Computed values

[hybrid DFT (HSE06)] γ-CuCl: isotropic shear modulus = 11.3 GPa, isotropic Young's modulus = 31.3 GPa, isotropic Poisson's ratio = 0.387, elastic constant C11 = 54.3 GPa, elastic constant C12 = 42.0 GPa, elastic constant C13 = 42.0 GPa [experimental value: shear modulus = 8.9 GPa, Young's modulus = 24.8 GPa, Poisson's ratio = 0.396 (zincblende, Hill average from single-crystal stiffnesses, ultrasonic pulse), C11 = 45.4 GPa (sphalerite), C12 = 36.3 GPa (sphalerite)]
[vdW-DF2] CsMnBr₃ (P6₃/mmc): isotropic shear modulus = 6.12 GPa, isotropic Young's modulus = 16.2 GPa, isotropic Poisson's ratio = 0.327, elastic constant C11 = 27.6 GPa, elastic constant C12 = 11.0 GPa, elastic constant C13 = 6.8 GPa
[DFT (r2SCAN)] KF (Fm-3m): isotropic shear modulus = 18.2 GPa, isotropic Young's modulus = 46.5 GPa, isotropic Poisson's ratio = 0.281, elastic constant C11 = 77.4 GPa, elastic constant C12 = 14.4 GPa, elastic constant C13 = 14.4 GPa [experimental value: shear modulus = 16.88 GPa (rock salt, 298 K, Hill average of single-crystal constants, ultrasonic pulse), Young's modulus = 41 GPa, Poisson's ratio = 0.275 (rock salt, 295 K, Hill average of single-crystal constants, ultrasonic pulse), C11 = 65.8 GPa (rock salt, single crystal), C12 = 14.9 GPa (rock salt, single crystal)]
[revPBE] cubic KMnF₃: isotropic shear modulus = 24.1 GPa, isotropic Young's modulus = 62.6 GPa, isotropic Poisson's ratio = 0.298, elastic constant C11 = 85.7 GPa, elastic constant C12 = 34.7 GPa, elastic constant C13 = 34.7 GPa [experimental value: shear modulus = 30.96 GPa (perovskite, single crystal, 298 K, Hill average of single-crystal constants, ultrasonic pulse), Poisson's ratio = 0.294 (perovskite, single crystal, 298 K, Hill average of single-crystal constants, ultrasonic pulse), C11 = 114.6 GPa (cubic, single crystal, Brillouin scattering), C12 = 40.5 GPa (cubic, single crystal, Brillouin scattering)]